compound  space group  system  theory  remark  result
AlSb  F-43m  interstitial Li, with the pure elements as reservoirs  r2SCAN+rVV10 with HSE06 band edges  a lower state may be missing; not checked against measurements  formation energy with the Fermi level at midgap -0.34 eV; thermodynamically stable charge state at E_F = E_VBM + E_g/2 1 e
4H-SiC(000-1), with one H on each top C atom, after replacing 3.1 H per nm² by Cl  -  0.98 nm² cell  rev-vdW-DF2//r2SCAN+rVV10  on the hexagonally stacked one of this polytype's two terraces; r2SCAN+rVV10 missed its lab check on level shifts  vacuum level shift relative to the unmodified surface, referenced to the electrostatic potential deep in the slab 1.19 eV
V_In + 2 H near the a-HfO2/a-In2O3 interface  -  distance from interface 1 into the amorphous In2O3: 0.8 Å  r²SCAN  one site in one model; shallow levels aren't counted; includes a wider rearrangement of the stack  thermodynamically stable charge state with E_F at the valence band maximum of amorphous In2O3 4 e; equilibrium defect charge in the n-type limit, E_F = E_C of amorphous In2O3 -1 e
indium(III) arsenide  F-43m, No. 216  fully relaxed (001)[110] shear deformation  RPBE  -  τ_true at shear strain γ = 35% 5.67 GPa
bilayer In2S3 in the α-In2Se3 structure with oppositely polarized layers (octahedral sides inward, AbBcA BaCcB stacking)  -  layers pressed together at 1 GPa, registry given from bottom to top, anions as capital letters  rev-vdW-DF2  not checked against measurements; a layer's own planes slip at some shifts, so it may keep its form only by symmetry  perpendicular distance between facing atomic planes of neighbouring layers 2.741 Å; electrostatic potential difference (vacuum above minus vacuum below) 15.6 mV; ω_shear (rigid layers) 18.8 cm-1; ω_LBM (rigid layers) 31.8 cm-1; avg. ESP at upper-layer atoms minus avg. ESP at lower-layer atoms 15.3 mV
rhenium  P63/mmc, No. 194  freestanding (10-10) thin film (t = 3.11 nm), 26 atomic planes, both surfaces ending in Re 0.80 Å above the adjacent plane as cut  PBEsol + non-self-consistent spin-orbit coupling on rescaled r2SCAN geometries  -  DOS at E_F 0.749 states/(eV atom)
Ge-H bond oxidation by H2O2 with F⁻ ions in aqueous solution, GeH(SiH3)2-H cluster model of SiGe  -  3 extra explicit H2O, preassociated etchant at 1 mol/L, concerted oxidation  ωB97M-V/C-PCM//B3LYP-D4  this method missed its lab check; probably too high, as this functional overestimates saddles with a long O-O bond  relative Gibbs energy of the TS referenced to separated reactants (Ge-O forms, H-O forms, Ge-H breaks, O-O breaks, H transfers, 25 °C) 169.0 kJ/mol
the aqueous half-reaction [TiCl(OH)4(H2O)]⁻ + e⁻ ⇌ [TiCl(OH)4(H2O)]²⁻  -  -  r2SCAN-D4/SMD//B3LYP-D4 with 12 explicit outer waters  the method's mean absolute error on like measurements is 0.30 V  E°_red (vs. SHE) -1.22 V
amorphous In-Ga-Zn oxide (In:Ga:Zn = 3:2:1)  -  interstitial H (charge -1)  r²SCAN  not checked against measurements; a learned potential made the glass; without the cell's charged background, about 0.2 eV higher per unit of positive charge; with the core hole its sign may differ; some sites aren't minima in HSE06; some sites include a lasting rearrangement of the glass; most sites probably have a lower form  average over 32 defect sites of the mean initial-state O 1s core-level binding-energy shift of O atoms within 4 Å of the defect, relative to the same atoms without the defect -0.10 eV; initial-state O 1s ⟨E_B(with defect) − E_B(without defect)⟩ over the same O atoms within 4 Å of the defect (minimum of 32 sites) -0.20 eV; maximum over 32 defect sites of the mean initial-state O 1s core-level binding-energy shift of O atoms within 4 Å of the defect, relative to the same atoms without the defect 0.05 eV
wurtzite gallium(III) nitride  P63mc, No. 186  P_N–P_N center, charge +1, spin 1/2, about Cs symmetry, nucleus: Ga with 4 N at 1.93 to 1.95 Å, 5.04 Å from the atom with the most spin, mean of 2 alike  HSE  this charge is never the stable one; the isotropic part lacks core polarization  principal value of A(⁶⁹Ga) closest to zero 1.46 MHz; middle principal value of A(⁶⁹Ga) by magnitude 1.97 MHz; principal value of A(⁶⁹Ga) with the greatest magnitude 10.0 MHz
gas-phase dissociative ionization e⁻ + CoCp(C2Me2) → Co(C2Me2)⁺ + Cp + 2 e⁻  -  C2Me2: 2-butyne  ωB97M-V//ωB97X-D3(BJ)  not checked against measurements; a ground state's spin is unsure  reaction threshold energy from thermochemistry at 0 K 9.71 eV
Ru(0001) + 1/4 ML O (hcp hollows, 2×2)  -  band of the antisymmetric C-H stretch of CH3 bonded to Ru (2 modes per cell) at the reacting site after the step InMe3 → InMe2* + Me*, slab model with a cell area of 1.0 nm²  r2SCAN+rVV10  not checked against measurements; the product may have lower forms  infrared band strength per cell for out-of-plane polarisation 0.1 km/mol